clean W(110) surface, reaction HfI4 → HfI4* (between the inhibitors) at a full inhibitor layer of (dimethylamino)trimethylsilane (bound by SiMe3(NMe2) → SiC5H14N* + ½ H2; 2.0 per nm²), 10 Pa gas pressure, 1.48 nm² cell
functional: transition-state theory on r²SCAN+rVV10
remark: not checked against measurements; from a constrained structure, not a true saddle; the inhibitors move aside, over an unknown barrier; the top may be a constrained point on the way into the layer; with estimated vibrations
Arrhenius activation energy of the reaction from the adsorbed state (250 °C): 0.12 eV
log10 of the prefactor of the reaction from the adsorbed state in s⁻¹ (250 °C): 12.5
log10 of the rate constant of the reaction from the adsorbed state in s⁻¹ (250 °C): 11.3
log10 of the reaction probability per collision (250 °C): -3.1